compound; case; method; remark; Arrhenius activation energy for reaction from the adsorbed state (250 °C) [eV]; log10 of the rate constant from the adsorbed state in s⁻¹ at 250 °C; log10 of the backward rate constant (s⁻¹) at 250 °C; log10 of the fraction of impinging molecules that react at 250 °C
amorphous SiO2 with 4.1 OH per nm²; "reaction [C5H13O2Si]* + Ru(dmbd)(CO)3 → [C5H13O2Si]Ru(dmbd)(CO)2* + CO (Ru(dmbd)(CO)3 = tricarbonyl(2,3-dimethylbutadiene)ruthenium) at a full inhibitor layer of trimethoxy(propyl)silane (bound by Si(nPr)(OMe)3 + H* → SiC5H13O2* + CH4O; 2.8 per nm²), 1.45 nm² cell, gas at 10 Pa"; transition-state theory on HSE06-D3(BJ)//r²SCAN+rVV10; "not checked against measurements; one patch of a glass that a learned potential made; the slab has a lower form; with estimated vibrations"; 2.12; -9.3; 9.7; -23.0
amorphous Si₃N₄ surface with 4.3 NH₂ nm⁻² and 4.3 NH nm⁻²; "reaction N-H* + Ru(dmpd)2 → N-Ru(dmpd)* + Hdmpd (Ru(dmpd)2 = bis(2,4-dimethylpentadienyl)ruthenium) at a full inhibitor layer of acetic acid (bound by AcOH + NH2* → C2H3O2* + NH3; 4.3 per nm²), less one molecule per cell,, 1.16 nm² cell, gas at 10 Pa"; transition-state theory on HSE06-D3(BJ)//r²SCAN+rVV10; "not checked against measurements; a spectator ligand has slipped on or left its metal; its edge-sharing tetrahedra may be unusually reactive; one patch of a glass that a learned potential made; the slab has a lower form; with estimated vibrations"; 3.19; -17.9; 2.9; -29.5